Computed values

Si(111), with one H on each top Si atom, etch step (*Si)SiH3 + HCl(g) → *SiH + SiH3Cl(g) (HCl breaking the last Si-Si back bond), 1.15 nm² cell
functional: r2SCAN+rVV10
remark: not checked against measurements
pre-reaction adsorption energy, negative for a bound state: -0.13 eV
overall reaction energy, separated reactants to separated products: -0.61 eV
reaction energy to the adsorbed products, referenced to the separated reactants, excluding desorption: -0.77 eV
E_des of the gaseous product: 0.16 eV

4H-SiC(0001) with bilayer-height steps and H termination away from the reaction site, reaction C3H8(g) → CH(CH3)2* + H* (dissociative adsorption; CH(CH3)2 goes to the Si atom and H to the C atom) at an atom of a step's edge and the lower terrace's nearest (bare C and bare Si), in-plane supercell area 2.62 nm²
functional: RPBE//r2SCAN+rVV10
remark: not checked against measurements
adsorption energy prior to reaction, negative for binding: 0.18 eV
reaction energy from separated reactants to product: -1.07 eV

β-Si3N4(0001) with surface group densities of 6.0 nm⁻² for NH2 and 6.0 nm⁻² for NH, etch step (*N)2(*NH)Si(OH) + HCOOH(g) → (*N)(*NH)Si(OCHO)(OH) + *NH (HCOOH breaking the Si-N back bond (to *N)), A_cell = 1.50 nm²
functional: HSE06-D3(BJ)//r2SCAN+rVV10 with a ωB97M-V cluster correction
remark: not checked against measurements
pre-reaction adsorption energy (negative = favorable): -0.69 eV
product energy relative to the separated reactants: 1.06 eV

H-covered GaN(0001)-2×2 with N adatoms, reaction GeH4(g) + H* → GeH3* + H2(g) (exchange with a surface group; the molecule's H atom bonds to the surface group's H atom, and the rest of the molecule stays on the surface) at a surface N adatom, 1.05 nm² cell
functional: rev-vdW-DF2//r2SCAN+rVV10
remark: not checked against measurements
adsorption energy prior to reaction, negative for binding: -0.21 eV
reaction energy ΔE, separated reactants → separated products: 0.04 eV
reaction energy to the adsorbed product state, referenced to the separated reactants, before desorption: -0.04 eV
product desorption energy: 0.07 eV

α-quartz SiO2(0001) with 9.7 geminal silanols per nm², etch step (*O)2Si(OH)2 + HF(g) → (*O)SiF(OH)2 + *OH (HF breaking the Si-O back bond, with a neighbouring group of the surface as the proton's relay), 1.44 nm² cell
functional: ωB97M-V//r2SCAN+rVV10
remark: not checked against measurements
pre-reaction adsorption energy, negative for a bound state: -0.46 eV
reaction energy relative to the separated reactants: 0.51 eV
reaction energy from the separated reactants to the product, at the best site found: -0.21 eV

otherwise H-covered Si(001)-2×1, reaction Si3H8(g) → Si2H5* + SiH3* (dissociative adsorption; Si2H5 goes to the Si atom and SiH3 to the Ge atom) at neighbouring atoms of two dimers in one row (bare Si and bare Ge), 2.36 nm² cell
functional: rev-vdW-DF2//r2SCAN+rVV10
remark: not checked against measurements
adsorption energy prior to reaction, negative for binding: -0.83 eV
reaction energy from separated reactants to product: -2.48 eV

H/Ge(100)-(2×1) with H-Ge-Ge-H dimers, etch step (*Ge)2(*GeH)GeF + H2O(g) → (*Ge)2GeF(OH) + *GeH2 (H2O breaking the Ge-Ge dimer bond), A_cell = 1.28 nm²
functional: HSE06-D3(BJ)//r2SCAN+rVV10
remark: not checked against measurements
pre-reaction adsorption energy (negative = favorable): -0.33 eV
product energy relative to the separated reactants: -0.18 eV

TiN(111), with a full layer of O in the places of the next N, and H on one O in three, reaction O-H* + HfCl4 → O-HfCl3* + HCl (first ligand exchange), 0.93 nm² cell
functional: rev-vdW-DF2//r2SCAN+rVV10
remark: not checked against measurements
adsorption energy prior to reaction, negative for binding: -1.14 eV
reaction energy ΔE, separated reactants → separated products: -1.00 eV
reaction energy to the adsorbed product state, referenced to the separated reactants, before desorption: -1.42 eV
product desorption energy: 0.42 eV

non-crystalline InGaZnO4 with 6.9 surface OH per nm², reaction O-BCl2* + H2O → O-BCl(OH)* + HCl (co-reactant's ligand exchange; following O-H* + BCl3 → O-BCl2* + HCl; the grafted B is bonded to one O and one OH of the surface), in-plane supercell area 1.16 nm²
functional: RPBE//r2SCAN+rVV10
remark: not checked against measurements; one patch of a glass that a learned potential made
adsorption energy prior to reaction, negative for binding: -0.35 eV
reaction energy ΔE, separated reactants → separated products: -0.08 eV
E_rxn at the most stable site found (separated products vs. separated reactants): -0.14 eV

H-terminated Si(001)-(2×1) with one subsurface P atom directly below the reaction site, reaction GeH4(g) + H* → GeH3* + H2(g) (exchange with a surface group; the molecule's Ge atom gives one of its own H atoms to the leaving group, and takes the surface's) at a surface Si atom, in-plane supercell area 2.36 nm²
functional: RPBE//r2SCAN+rVV10
remark: not checked against measurements
adsorption energy prior to reaction, negative for binding: 0.18 eV
E_rxn at the most stable site found (separated products vs. separated reactants): -0.03 eV

HfF4(100) plus one HfF4 unit, ligand transfer F* + TiCl4 → Cl* + TiFCl3, which hands Cl to the added Hf atom (originally bonded to 6 F), 1.52 nm² slab cell
functional: r2SCAN+rVV10
remark: not checked against measurements
pre-reaction adsorption energy, negative for a bound state: -1.15 eV
overall reaction energy, separated reactants to separated products: 0.05 eV
reaction energy to the adsorbed products, referenced to the separated reactants, excluding desorption: -1.04 eV
E_des of the gaseous product: 1.09 eV

H-covered diamond(001)-2×1, reaction H(g) + H* → H2(g) (abstraction by a radical) at a surface C atom, in-plane supercell area 1.01 nm²
functional: ωB97M-V//r2SCAN+rVV10
remark: not checked against measurements
adsorption energy prior to reaction, negative for binding: 0.08 eV
reaction energy ΔE, separated reactants → separated products: 0.13 eV
reaction energy to the adsorbed product state, referenced to the separated reactants, before desorption: 0.05 eV
product desorption energy: 0.08 eV